{"compound": "W7N", "space_group": "C2/m", "method": "DFT-r2SCAN", "calculated band gap E_g [eV]": 0.0}
{"compound": "lithium indium germanide Li2In3Ge3", "space_group": "No. 44", "method": "DFT-PBEsol", "calculated band gap E_g [eV]": 0.0}
{"compound": "Sc2CF2", "space_group": "No. 164", "method": "DFT-HSE06", "calculated band gap E_g [eV]": 1.9}
{"compound": "intermetallic CsSnBi", "space_group": "No. 186", "method": "DFT-r2SCAN", "calculated band gap E_g [eV]": 0.2}
{"compound": "Cu3PO4", "space_group": "No. 164", "method": "DFT-HSE06", "calculated band gap E_g [eV]": 1.9}
{"compound": "actinium zirconium niobium oxide AcZrNbO6", "space_group": "No. 10", "method": "PBE0", "calculated band gap E_g [eV]": 5.9}
{"compound": "Cs3ZrTeI5", "space_group": "No. 65", "method": "DFT-HSE06", "calculated band gap E_g [eV]": 1.8}
{"compound": "Si3Te5S", "space_group": "No. 14", "method": "G0W0 with spin-orbit coupling", "calculated band gap E_g [eV]": 2.2}